Simulation summary

C₁₈H₁₂Cl₂N₂O₄ [#2] by r2SCAN+rVV10 shifted to the HSE06 gap → refractive index at 589 nm (at 27° from a) 1.66, refractive index at 589 nm (at 14° from c) 2.28, refractive index at 589 nm (at 38° from b) 2.51
BaAg₂Sn₂ [#139] by r2SCAN meta-GGA → absorption of a small sphere in water (400 to 700 nm) 19 μm²/μm³, absorption of a small sphere in water (700 to 1350 nm) 10 μm²/μm³
WRh4Pt4 [P1] by r2SCAN meta-GGA → electrons per atom (filled shells, W 5d) 4.7, band centre from the Fermi level (filled shells, W 5d) -3.63 eV, electrons per atom (filled shells, Rh 4d) 8.2, band centre from the Fermi level (filled shells, Rh 4d) -2.88 eV, electrons per atom (filled shells, Pt 5d) 8.8, band centre from the Fermi level (filled shells, Pt 5d) -3.93 eV
FePd5Pt6 [Cmmm] by r2SCAN meta-GGA → energy of formation -0.1 eV per atom
BaIrAl₃ [#74] by r2SCAN meta-GGA → nearest neighbours (Ir–Al) 2.45 Å, nearest neighbours (Ba–Al) 3.43 Å
PtGaF₆ [#2] by r2SCAN shifted to the HSE06 gap → onset of direct absorption at 1 per μm 3.21 eV, calculated onset above band gap 0.05 eV, onset of direct absorption at 10 per μm 4.30 eV, direct absorption at 589 nm 0.00 per μm, efficiency of an ideal solar cell 0.5 μm thick by direct absorption 2.5 %
GaAs [P42/mnm] by r2SCAN+rVV10 → mean Bader charge (Ga) 0.77 e, mean Bader charge (As) -0.77 e
Sc₃IrB₇ [#63] by r2SCAN meta-GGA → bulk modulus 208 GPa
YAu₄In [#65] by r2SCAN meta-GGA → states at the Fermi level 0.36 per eV per atom
CdRu₂O₆ [#162] by r2SCAN meta-GGA → net moment 0.0 μB per atom
CaAu₂Zn₂In [#164] by r2SCAN meta-GGA → electrons per atom (filled shells, Au 5d) 9.7, band centre from the Fermi level (filled shells, Au 5d) -5.02 eV, electrons per atom (filled shells, Zn 3d) 10, band centre from the Fermi level (filled shells, Zn 3d) -7.70 eV, electrons per atom (filled shells, In 5s) 1.6, band centre from the Fermi level (filled shells, In 5s) -5.79 eV
CaY₅S₆ [#12] by r2SCAN meta-GGA → energy of formation -2.3 eV per atom
LiFeHP2O7 [P-1], 57Fe Mössbauer spectrum by r2SCAN meta-GGA → isomer shift against α-iron (Fe) 1.17 mm/s, quadrupole splitting (Fe) 2.44 mm/s, field gradient Vzz (Fe) 14.4 ×10²¹ V/m², field gradient's asymmetry (Fe) 0.33, spin moment in atomic sphere (Fe) 3.39 μB
Sr₂CaBiP [#123] by r2SCAN+rVV10 shifted to the HSE06 gap → refractive index at long wavelengths 3.48, electronic permittivity 12.1, refractive index at 589 nm 3.57, birefringence at long wavelengths 0.284, birefringence at 589 nm 0.149, onset of direct absorption at 1 per μm 0.45 eV
Dy2Co3Ge5 [C2/c] by r2SCAN meta-GGA → resistivity times mean free path along worst axis 27.3 ×10⁻¹⁶ Ω m², spin polarisation of current 33 %
Ba2Pd4GeSb3 [P-4m2] by r2SCAN meta-GGA → unscreened plasma energy of free electrons 4.12 eV, least unscreened plasma energy over polarisations 2.43 eV, lowest plasmon 11.98 eV, plasmonic quality −ε1/ε2 at 633 nm 0.74, sunlight absorbed by an opaque piece 41 %, daylight through a 10 nm film 55 %
Y₄CoGe₈ [#25] by r2SCAN meta-GGA → mean Bader basin volume (Y) 15.6 Å³, mean Bader basin volume (Co) 14.0 Å³, mean Bader basin volume (Ge) 23.4 Å³
Ca₆Au₂Sn₇ [#12] by r2SCAN meta-GGA → states at the Fermi level 0.27 per eV per atom
Ga2Se2S [I41md] by r2SCAN+rVV10 → mean electron mass 0.43 electron masses
NbRuAs [#189] by r2SCAN meta-GGA → energy of formation -0.5 eV per atom
BaAlSi₅O₂N₇ [#1] by r2SCAN meta-GGA → bulk over shear modulus 1.75, longitudinal sound speed 8.84 km/s, transverse sound speed 5.03 km/s, mean sound speed 5.60 km/s, Debye temperature 723 K, minimum lattice thermal conductivity 2.0 W/(m K)
RuIrTe₄ [#10], ruthenium-99 Mössbauer spectra by r2SCAN meta-GGA → isomer shift against Ru metal (Ru) -0.60 mm/s, quadrupole coupling (Ru) -0.37 mm/s, field gradient Vzz (Ru) -4.84 ×10²¹ V/m², field gradient's asymmetry (Ru) 0.87
Rb₂KPaF₈ [#119] by r2SCAN meta-GGA → field gradient Vzz (K) -0.68 ×10²¹ V/m², field gradient's asymmetry (K) 0.00, quadrupole coupling size (K) 0.989 MHz, highest NQR line (K) 0.495 MHz, field gradient Vzz (Pa) -0.54 ×10²¹ V/m², field gradient's asymmetry (Pa) 0.00
La₈CuGa₂ [#12] by r2SCAN meta-GGA → quadrupole coupling size (Ga) 10.8 MHz, highest NQR line (Ga) 5.88 MHz